Computed values

| crystal | symmetry | system | functional | remark | result | lab value |
|---|---|---|---|---|---|---|
| rhombohedral Ba2CuZn | R3m | - | GGA-PBEsol | - | single-crystal elastic constant C13 7.55 GPa; single-crystal elastic constant C33 18.86 GPa; single-crystal elastic constant C44 4.38 GPa; directionally averaged bare plasma frequency 3.618 eV; ωp (basal plane) 3.922 eV; bare c-axis plasma frequency ωp,c 2.914 eV | - |
| rhombohedral CdZn4Te5 | R3m | - | HSE | - | mass density 5.559 g/cm3; mean NN distance 2.675 Å; unit-cell edge length a 4.399 Å; unit cell dimension c 54.12 Å; average distance from the Te site to its 4 nearest neighbors 2.699 Å | - |
| monoclinic AlGaS2Te | Cc | - | GGA-PBEsol | - | static k value 9.1 | - |
| tetragonal In2Al2P3As | P-4m2 | +3% uniaxial strain along [110] | GFN1-xTB (tight binding) | - | minimum optical phonon frequency ω_min at the Γ point (imaginary modes negative) 32.05 1/cm | - |
| tetragonal MgIrCu2 | P4/mmm | - | DFT-LDA | without LO-TO splitting | maximum zone-center phonon frequency (no LO-TO splitting) 352 1/cm | - |
| cubic boron nitride | - | - | AK13 | - | calculated electronic band gap 5.64 eV | band gap = 6.4 eV (zincblende, 300 K, indirect) |
| orthorhombic In4GaAs5 | Imm2 | -2% uniaxial strain along [100] | HSE12s | - | calculated lowest direct bandgap 0.523 eV | Ga0.2In0.8As (alloy, F-43m): band gap = 0.51 eV (film, 300 K, direct, epitaxial single crystal on (100) GaAs, n = 1e17 to 1e18 cm-3, electroreflectance) |
| hexagonal Ba2AgAuAs2 | P-6m2 | - | r2SCAN+SOC | doubtful: it includes the strain energy of another functional's geometry | E_f -1.02 eV per atom | - |
| cubic cobalt mononitride | F-43m | at 6 GPa | HISS | - | mean density of states in a window of roughly ±0.2 eV centred on EF 0.598 states/eV per atom; average band velocity magnitude at EF 5.796 10⁵ m/s | - |
| tetragonal CuGa2S4 | I-4 | - | MACE-MPA-0 (machine-learned potential) | without LO-TO splitting | maximum zone-center phonon frequency (no LO-TO splitting) 310 1/cm | - |
| orthorhombic TiIn | Pmma | - | TPSS | - | mean atomic volume 18.9 A^3/atom | - |
| monoclinic Mg4BiPN6 | Cm | - | GGA-PBEsol | - | E_f -0.55 eV per atom | - |